Simulation summary

At the PET-MAD (a learned potential) level, Si hopping along Si⁰-Si²⁺-O at a Si(111)/SiO2 interface, model A (entry 71: Si-Si 2.41 Å, Si-O-Si 148°) at +5.0% strain shows a formation energy referenced to the atom in crystalline Si of 2.19 eV and a diffusion barrier of 0.981 eV. At the PET-MAD (a learned potential) level, Si hopping along C(for Si³⁺)-O-Si⁴⁺ at a Si(001)/SiO2 interface, model A (across 4: Si-O-Si 131°) shows a formation energy referenced to the atom in crystalline Si of 2.57 eV and a reaction energy of the hop of 1.93 eV. According to PET-MAD (a learned potential), Ge hopping along Ge(for Si³⁺)-O-Si⁴⁺ at a Si(111)/SiO2 interface, model A (across 3: Si-O-Si 124°) at -5.0% strain has a formation energy referenced to the atom in crystalline Si of 2.59 eV and a reaction energy of the hop of 0.418 eV. At the PET-MAD (a learned potential) level, the arsenic diffusion step along Si⁰–Si¹⁺–O in SiO2/Si(111) interface model A (entry 5, d(Si–Si) = 2.38 Å, ∠Si–O–Si = 124°) at strain ε = +0.4% shows a formation energy referenced to the atom in crystalline Si of 2.45 eV and a reaction energy of the hop of -1.21 eV. At the HSE06 level, the interfacial P jump in Si(110)/SiO2 (model C, O-Si⁴⁺-O route around site 5, ∠Si-O-Si 129°/154°, strain ε = +2.4%) shows a formation energy referenced to the atom in crystalline Si of 2.94 eV and a reaction energy of the hop of -0.507 eV. According to HSE06, interfacial C in -5.0%-strained Si(110)/SiO2 (hop path Si⁰→Si³⁺→O, model A, entry #8: r(Si–Si) = 2.34 Å, θ(Si–O–Si) = 134°) has a formation energy referenced to the atom in crystalline Si of 0.453 eV and a reaction energy of the hop of 3.70 eV. According to r2SCAN (VASP, relaxed), S hopping along Si⁰-Si³⁺-O at a Si(111)/SiO2 interface, model E (entry 33: Si-Si 2.43 Å, Si-O-Si 131°) has a formation energy referenced to the atom in crystalline Si of -2.75 eV and a diffusion barrier of 4.60 eV. According to PET-MAD (a learned potential), boron diffusion via Si⁰–Si²⁺–O in Si(110)/SiO2 interface model A (entry 66, d(Si–Si) = 2.34 Å, ∠Si–O–Si = 151°) has a formation energy referenced to the atom in crystalline Si of 2.64 eV and a diffusion barrier of 0.824 eV.